First-principles data

| formula | space group | case | theory | valence band maximum below the vacuum level [eV] | measured |
|---|---|---|---|---|---|
| BaGaAlSe4 | P4/nbm | (100) surface, ending in 2 Se over BaGaAl, from the bulk band edges | HSE06 | 6.53 | - |
| gallium(II) oxide(010) | Imm2, #44 | outermost layer Ga, subsurface 2 O, from the bulk band edges | r2SCAN | 6.22 | - |
| ordered Sn₀.₇₅Ge₀.₂₅Te(112̄0) | R3m, #160 | outermost layer half a layer of Sn₂Te₂, subsurface SnGeTe₂, from the bulk band edges | r²SCAN+rVV10 | 4.16 | - |
| Ag₂Ga₂Te₃Se(110) | C2, #5 | outermost layer Ag, subsurface Te, from the bulk band edges | r²SCAN+rVV10 | 5.02 | - |
| ZrVO₄(001) | I4₁/a, #88 | outermost layer 2 O, subsurface ZrV, from the bulk band edges | r²SCAN+U | 5.59 | - |
| magnesium orthogermanate(100) | Pnma, #62 | outermost layer Mg, subsurface 2 O, from the bulk band edges | r2SCAN | 5.95 | - |
| ordered AlSb₀.₇₅As₀.₂₅(210) | P4̄3m, #215 | outermost layer half a layer of Al, subsurface Al and SbAs, from the bulk band edges | r²SCAN+rVV10 | 4.96 | - |
| SnRuTe(101̄) | P2₁/c, #14 | outermost layer Sn, subsurface Te, from the bulk band edges | r2SCAN | 4.66 | - |
| Be₂Si₂As₃P(111̄) | C2, #5 | outermost layer BeSiAsP, subsurface BeAs, from the bulk band edges | r2SCAN | 5.38 | - |
| ytterbium digermanate pyrochlore(110) | - | outermost layer half a layer of YbGe, subsurface 2 O, from the bulk band edges | r2SCAN | 5.59 | - |
| ordered Sr₀.₂₅Ca₀.₇₅Te(221) | Cmmm, #65 | outermost layer Ca₂Te₂, subsurface SrCaTe₂, from the bulk band edges | HSE06 | 4.99 | - |
| lithium orthogermanate(110) | Cmcm, #63 | outermost layer Li, subsurface 2 Li, from the bulk band edges | HSE06 | 6.25 | - |
| MgHgSeS(112̄0) | R3m, #160 | outermost layer MgHgSeS, subsurface MgHgSeS, from the bulk band edges | HSE06 | 5.73 | - |
| SrMnO(BO₃) | Pnma, #62 | (001) face, outermost layer B, subsurface 2 O, from the bulk band edges | HSE06 | 6.14 | - |
| NiAs-type BaO | P63/mmc | (10-12) surface, ending in Ba over 2 O, from the bulk band edges | HSE06 | 3.88 | BaO (Fm-3m): ionisation energy = 5 eV (photoemission threshold) |
| LaOS(110) | Cmce, #64 | outermost layer La, subsurface S, from the bulk band edges | HSE06 | 3.67 | - |
| Mg₂Cd₂TeSe₃(001) | C2, #5 | outermost layer half a layer of Cd, subsurface Se, from the bulk band edges | r²SCAN+rVV10 | 6.40 | - |
| spinel zinc indate(111) | Fd3̄m, #227 | outermost layer half a layer of In, subsurface Zn, from the bulk band edges | r2SCAN | 5.84 | - |
| C₁₄H₁₆N₂O₈Zn(120) | P1̄, #2 | outermost layer HO, subsurface H, from the bulk band edges | HSE06 | 6.61 | - |
| Ca₇NbSi₂N₉(101) | P2₁/m, #11 | outermost layer N, subsurface Ca, from the bulk band edges | r2SCAN | 3.67 | - |
| Cu₅Sc₅O₁₃(100) | P1, #1 | outermost layer Cu, subsurface O, from the bulk band edges | r2SCAN | 5.12 | - |
| Ca₃SnS₄(001) | P4/mmm, #123 | outermost layer SnS, subsurface CaS, from the bulk band edges | r2SCAN | 4.26 | - |
| ordered Hg₀.₂₅Zn₀.₇₅Te(110) | Pmn2₁, #31 | outermost layer HgTe, subsurface ZnTe, from the bulk band edges | r²SCAN+rVV10 | 5.20 | - |
| ordered Hg₀.₂₅Cd₀.₇₅Te(210) | P4̄3m, #215 | outermost layer Hg (out of HgCd), subsurface half a layer of Te, half a layer of Cd and 2 Te, from the bulk band edges | HSE06 | 5.37 | - |